Simulation summary

crystal  case  functional  remark  ΔEa,app (covered − clean), with gas-phase reference states [eV]
the reaction Ru(cymene)(tmm)* + O* → Ru(tmm)* + cyclo[C(CH(CH3)2)CH(O)CHC(CH3)CHCH]* on Ru(0001) precovered with 7.5 O per nm²  1.59 nm² cell, cymene: p-cymene, tmm: trimethylenemethane  RPBE//rev-vdW-DF2  the clean surface's value is doubtful; only an estimate, as no saddle converged; the clean surface's cell may differ in width; it binds differently on the clean surface  1.97